cubic GaP (space group F-43m), Ga primary knock-on atom (PKA), [-1 0.15 0.55] recoil in a 144-atom cell at 0 K, 4-fold P coordination, launched 46° from the vector to a bonded neighbour, initial line of flight passing 1.1 Å from the P atom 4.4 Å ahead; r2SCAN molecular dynamics; farthest excursion of the struck atom (after a recoil of 20.6 eV): 5.40 Å; farthest excursion of the struck atom (after a recoil of 24.8 eV): 5.91 Å; farthest excursion of the struck atom (after a recoil of 27.1 eV): 6.65 Å; farthest excursion of the struck atom (after a recoil of 29.7 eV): 7.13 Å
cubic AlSb (space group F-43m), Sb primary knock-on atom (PKA), PKA bonded to 4 Al, 144-atom supercell, 0 K, recoil along [-0.08 -1 -0.75], 33° from the direction to a bonded neighbor, impact parameter 0.7 Å relative to the Sb atom 4.3 Å ahead; r2SCAN molecular dynamics; farthest excursion of the struck atom (after a recoil of 6.91 eV): 1.93 Å; farthest excursion of the struck atom (after a recoil of 8.29 eV): 2.16 Å; farthest excursion of the struck atom (after a recoil of 9.95 eV): 2.35 Å; farthest excursion of the struck atom (after a recoil of 11.9 eV): 2.54 Å; farthest excursion of the struck atom (after a recoil of 14.3 eV): 2.77 Å; farthest excursion of the struck atom (after a recoil of 17.2 eV): 3.01 Å
Sb2Te3, Te primary knock-on atom (PKA), tetradymite structure, PKA bonded to 3 Sb, 140-atom supercell at 0 K, r2SCAN+rVV10 lattice, recoil about 3° off a bond axis, pointing away from that neighbour, 86° from the nearest bond direction, 122° from the c axis, impact parameter 1.2 Å with the Te atom 3.7 Å ahead; r2SCAN molecular dynamics; farthest excursion of the struck atom (after a recoil of 6.91 eV): 2.41 Å; farthest excursion of the struck atom (after a recoil of 8.29 eV): 2.65 Å; farthest excursion of the struck atom (after a recoil of 9.95 eV): 3.02 Å; farthest excursion of the struck atom (after a recoil of 10.9 eV): 3.47 Å; farthest excursion of the struck atom (after a recoil of 11.9 eV): 4.10 Å
MoS2, Mo primary knock-on atom (PKA), 2H stacking, 6 S nearest neighbours, 0 K, 150-atom cell with r2SCAN+rVV10 lattice parameters, initial velocity roughly 3° from [10-10], at 65° to a bond, line of flight passing 1.4 Å from the Mo atom 2.8 Å ahead; r2SCAN molecular dynamics; farthest excursion of the struck atom (after a recoil of 6.91 eV): 0.89 Å; farthest excursion of the struck atom (after a recoil of 11.9 eV): 1.68 Å; farthest excursion of the struck atom (after a recoil of 14.3 eV): 1.77 Å; farthest excursion of the struck atom (after a recoil of 17.2 eV): 1.89 Å; farthest excursion of the struck atom (after a recoil of 20.6 eV): 2.02 Å; farthest excursion of the struck atom (after a recoil of 24.8 eV): 2.19 Å
ordered In0.5Ga0.5As, In primary knock-on atom (PKA), CuAu-ordered ZB, knock-on atom with 4 As neighbours, 144-atom box at 0 K, near-[-1-1-1] recoil (≈3° off), 67° off the nearest bond, undeflected path passing 2.1 Å from the As atom 4.3 Å ahead; r2SCAN molecular dynamics (remark: may be off, as a trajectory didn't conserve energy well); farthest excursion of the struck atom (after a recoil of 9.09 eV): 5.20 Å
WS2, recoiling S atom, 2H polytype, bonded to 3 W, 150-atom cell at 0 K, at r2SCAN+rVV10's lattice, kicked along [-0.11 -0.89 1 -0.55], 104° from pointing at a bonded neighbour, on a line that passes 1.1 Å from the S atom 4.7 Å ahead; r2SCAN molecular dynamics; farthest excursion of the struck atom (after a recoil of 17.2 eV): 5.57 Å
cubic ordered Si0.5Ge0.5 (space group F-43m), Si primary knock-on atom (PKA), [-1 0.15 0.55] recoil in a 144-atom cell at 0 K, 4-fold Ge coordination, launched 46° from the vector to a bonded neighbour, initial line of flight passing 1.1 Å from the Ge atom 4.5 Å ahead; r2SCAN molecular dynamics; farthest excursion of the struck atom (after a recoil of 20.6 eV): 3.50 Å; farthest excursion of the struck atom (after a recoil of 24.8 eV): 3.44 Å; farthest excursion of the struck atom (after a recoil of 27.1 eV): 3.40 Å; farthest excursion of the struck atom (after a recoil of 29.7 eV): 3.35 Å; farthest excursion of the struck atom (after a recoil of 35.7 eV): 3.41 Å; farthest excursion of the struck atom (after a recoil of 42.8 eV): 3.48 Å